First-principles data

crystal & symmetry & method & result \\
\hline
Sn3AlCa4NaTe4O24 & P312 & r2SCAN+rVV10 & bulk elastic modulus 116 GPa \\
yttrium oxyselenide & I4/mmm & r2SCAN+rVV10 & magnetic moment per atom 0.0 μB/atom \\